[r²SCAN+rVV10] Co2AlSi2(0001) on Ta3N5(001) (remark: this method failed a lab check: work of separation): W_sep = 1.92 J/m²
[r2SCAN] Ru contact on ZnS(001): interfacial energy σ = 1.91 J/m²
[r²SCAN+rVV10] K(110) on K2Pt(110) (remark: this method failed a lab check: work of separation): W_sep = 0.347 J/m²
[r²SCAN+rVV10 with HSE06 band edges] Sr2Nb2O7(010)/tetragonal BaTiO3(110) interface: hole barrier from the film into the substrate = -0.967 eV, electron barrier from the substrate into the film = -0.199 eV